First-principles data

BeH2 (#152); PET-OMAD-S (machine-learned potential); single-crystal elastic constant C44: 35.09 GPa; Poisson's ratio νH in the Hill approximation: 0.173; aggregate compressional wave velocity VP: 8.572 km s⁻¹; vt (polycrystal): 5.389 km s⁻¹; Debye temperature from elastic constants: 909.6 K